First-principles data

[vdW-DF-cx] wurtzite MgS, started as wurtzite: computed minimum direct band gap = 3.443 eV
[EAM (force field)] Co2Ag2Cu3 [R3m]: cell volume per atom = 13.5 Å³/atom
[GGA-PBEsol] tetragonal TiNbGa2As2 [P4mm, No. 99], on the lattice of TiNbSi2As2: average DOS within approximately ±0.2 eV of the Fermi level = 0.446 states/eV per atom, shear modulus (VRH average) = 78.40 GPa, E_VRH = 203.3 GPa, C11 = 250.0 GPa, C12 = 159.0 GPa, C13 = 105.9 GPa
[PET-MAD-S 1.6+D3(BJ) (machine-learned potential)] orthorhombic SiI3At [Pmn21, No. 31], at 6 GPa: cell volume per atom = 31.8 Å³/atom
[PET-OMat-S (machine-learned potential)] ZrTiV3Co [R3m]: cell volume per atom = 15.1 Å³/atom
[HSE12] rhombohedral Al5PSb4 [R3m, No. 160]: computed bandgap = 1.17 eV
[BLYP] rhombohedral SrTl2MoWO8 [R3m, No. 160]: hole effective mass m_h* harmonically averaged over directions = 1.338 mₑ
[HSE06] trigonal BaIrPtO6 [P312, No. 149], +1% biaxial strain in the (0001) plane: computed bandgap = 1.06 eV
[rVV10] monoclinic C2H8FN4O4P [Cc, No. 9] (remark: doubtful): hole effective mass m_h* harmonically averaged over directions = 9.148 mₑ
[PBEsol0] rhombohedral AgCl3 [R-3m, No. 166]: computed minimum direct band gap = 2.727 eV
[r²SCAN] Na2VS2F [C2/m], +1.12% shear strain between [010] and [100]: magnetic moment per atom = 0.00 μB per atom
[r²SCAN] Ba2PtNi3 [R-3m], +2% uniaxial strain along [0001]: cell volume per atom = 18.8 Å³/atom